Simulation summary

formula & system & theory & remark & free energy rise between the two structures that determine the ωB97M-V barrier (25 °C) [kJ mol⁻¹] \\
\hline
breaking of the Zr-O bond in a cluster model of ZrO2, Zr(OH)3-OZr(OH)3, on reaction with H3PO4 in the aqueous phase & no explicit water beyond the model, etchant concentration 1 mol·L⁻¹, initial binding of the new group at the metal & B3LYP-D4/C-PCM & this method missed its lab check; the metal has fewer neighbors than in many solids, so may react far more easily than its film; the metal may hold too few waters; ωB97M-V's barriers on metals are below measured ones; forms with a further bridge, which can be much lower, were left out & 44.2 \\